The neutral point defect Ta_Hf (site 3 of 3) in TaZr₂Hf₃N₆ (space group P3m1) (pure-element reservoirs, 48-atom supercell) was studied in SevenNet-l3i5 (machine-learned potential), where its formation enthalpy equals 1.45 eV.
Within BEEF-vdW, a neutral V-on-W antisite in V3W (space group Fm-3m) (32-atom cell, W-rich) (remark: doubtful: it includes the strain energy of another functional's geometry) is found to have a formation enthalpy of 0.14 eV.
The neutral point defect Ge_Co (6-fold site) in Co₇Ti₄Ge₃Si₃ (space group R3m) (pure-element reservoirs, 34-atom supercell) was studied in MACE-MPA-0 (machine-learned potential), where its formation enthalpy equals 3.72 eV.
The neutral point defect Sr_Bi (4-fold site) in Bi₂Pd₂Sr (space group P1̄) (pure-element reservoirs, 30-atom supercell) was studied in DFT (PBEsol), where its formation enthalpy equals -0.15 eV.
The neutral point defect V_Rb in CdMgRb₂F₆ (space group P4/mmm) (pure-element reservoirs, 40-atom supercell) was studied in vdW-DF-C09 (remark: doubtful: it includes the strain energy of another functional's geometry), where its formation enthalpy equals 6.99 eV.
Within hybrid DFT (HSE06), a neutral V vacancy (site 1 of 4) in HfV8Mo3 (space group P3m1) (36-atom cell, from the pure elements) (remark: doubtful: it includes the strain energy of another functional's geometry) is found to have a formation enthalpy of 3.10 eV.
A neutral H interstitial in In5P2AsSb2 (space group Cm) (30-atom cell, from the pure elements) was studied in DFT (LDA) (remark: doubtful: it includes the strain energy of another functional's geometry), where its formation enthalpy equals 0.82 eV.
Within hybrid DFT (HSE06), the neutral point defect Siᵢ in SnSi₉ (space group I4̄) (30-atom cell, Sn-rich growth conditions) (remark: doubtful: it includes the strain energy of another functional's geometry) is found to have a formation enthalpy of 4.36 eV.
Within optPBE-vdW, the neutral point defect V_S (site 1 of 4) in Zn₇MgS₄Se₄ (space group P3m1) (pure-element reservoirs, 48-atom supercell) (remark: doubtful: it includes the strain energy of another functional's geometry) is found to have a formation enthalpy of 3.45 eV.
Within MACE-MPA-0 (machine-learned potential), a neutral Mg interstitial in MgAuF5 (space group P-1) (28-atom cell, from the pure elements) is found to have a formation enthalpy of -5.56 eV.
Within SG4, the neutral point defect V_W (site 2 of 2) in MoW₄NbC₆ (space group P6̄m2) (pure-element reservoirs, 48-atom supercell) (remark: doubtful: it includes the strain energy of another functional's geometry) is found to have a formation enthalpy of 6.53 eV.
The neutral point defect Nᵢ in Rh₃W (space group C2/m) (32-atom cell, Rh-rich growth conditions) was studied in hybrid DFT (HSE06) (remark: doubtful: it includes the strain energy of another functional's geometry), where its formation enthalpy equals 1.34 eV.
Within HSE06+D3(BJ), a neutral Zr-on-Hf antisite (next to 6 Se) in Hf2Zr2S3Se5 (space group P1) (24-atom cell, from the pure elements) (remark: doubtful: it includes the strain energy of another functional's geometry) is found to have a formation enthalpy of -0.03 eV.
A neutral vanadium antisite on the Ti site in SnV₂Ti (space group P4₂/mmc) (pure-element reservoirs, 32-atom supercell) was studied in OFR2 (remark: doubtful: it includes the strain energy of another functional's geometry), where its formation enthalpy equals 0.11 eV.
A neutral Pb-on-Se antisite (site 2 of 2) in Pb8S5Se3 (space group P-1) (32-atom cell, from the pure elements) was studied in OFR2 (remark: doubtful: it includes the strain energy of another functional's geometry), where its formation enthalpy equals 2.91 eV.
Within HSE06+D3(BJ), the neutral point defect V_Bi (next to 1 Se and 5 Te) in Bi₃Sb₃Se₂Te₇ (space group P1) (pure-element reservoirs, 30-atom supercell) (remark: doubtful: it includes the strain energy of another functional's geometry) is found to have a formation enthalpy of 2.54 eV.